Al self-diffusion along the Σ11 (113)[1-10] symmetric tilt grain boundary in fcc Al by r2SCAN (remark: this method missed its lab check) -> formation energy of the Al vacancy 0.66 eV, formation energy of the Al self-interstitial 1.96 eV